DFT results

We ran PET-MAD-S 1.6 (machine-learned potential) on P_{Se} (next to 4 Cu) in orthorhombic Cu4TeSe5 (Pmmn) (substitution level 1/20) and found that its ΔE_sub is 0.9 eV. We ran r2SCAN on monoclinic In3AlGaSbAs4 (Cm) and found that its mean atomic volume is 27 A^3/atom. We ran PET-OMat-S (machine-learned potential) on tetragonal VNi2Si3 (P-4m2) and found that its ΔEf is -0.4 eV/atom. We ran r²SCAN+SOC on Ge_{Sb} (site 3 of 4) in a sheet of In2Sb4Se4Te5 (25% Ge substitution) and found that its E_vac − EF is 5.2 eV. We ran PBEsol on the (100) surface of tetragonal Y3Ge2 (P4/mbm) (film thickness 11.3 Å) and found that its surface formation energy is 1.4 J/m2. When the (111) surface of Mg6Bi2N (Fm-3m) (5.2 Å film) is calculated with r2SCAN, the near-Fermi-level density of states (DOS, window half-width ≈ 0.2 eV) is 0.412 states/eV per atom. When the (001) surface of tetragonal BaCuSe2 (P4/nmm) (film thickness 9.4 Å) is calculated with MS1, the near-Fermi-level density of states (DOS, window half-width ≈ 0.2 eV) is 0.457 states/eV per atom. When the (001) surface of spodumene (LiAlSi2O6) (film thickness 7.4 Å) is calculated with HISS, the ionization potential is 8.0 eV. We ran MACE-MPA-0 (machine-learned potential) on neutral Ge_{Ni} (next to 2 Ge, 4 Ni and 4 Si) in monoclinic Ni3GeSi2 (P21/m) (24-atom host supercell, chemical potentials taken from the elemental phases) and found that its ΔEf is 2.7 eV. When the (110) surface of tetragonal MgCo3Al2 (P4/mmm) (film thickness 4.0 Å) is calculated with LDA, the magnetization M is 0.5 Bohr magnetons per atom. When the (010) surface of orthorhombic Mo6Ag (Fmmm) (film thickness 6.6 Å) is calculated with r2SCAN, the mean nearest-neighbor separation is 2.644 Å, the distance between the top and bottom atomic planes of the slab is 4.603 Å and the closest atom–atom distance is 2.581 Å. When the (010) surface of AlBN2 (Pc) (16.9 Å film) is calculated with r2SCAN, the ionization potential is 5.1 eV.